| Crystal | Space group | System | Method | Result |
|---|---|---|---|---|
| MgIn2SnN4 | I-42m | - | r²SCAN | volume per atom 14.8 Å³ per atom |
| Hf2Ta2C3 | C2/m | (101) slab | r²SCAN | work function 3.80 eV |